Simulation summary

[RPBE//rev-vdW-DF2] tetragonal TiAl3(1 0 3) slab in I4/mmm, no. 139, outer planes as cut: Al/Al/Ti/Al at depths of 0.0/0.6/1.1/1.7 Å, axes: 3.8 × 3.8 × 8.6 Å (remark: not checked against measurements): surface energy (at mid-range chemical potentials) = 1.62 J/m²